Computed values

formula & space group & functional & remark & energy of mixing from HfZrO4 and HfSnO4 in the P21 structure [meV/atom] \\
\hline
Hf2ZrSnO8 & P1 & PBEsol & doubtful: the cell and its end members may not have kept one structure & 12.12 \\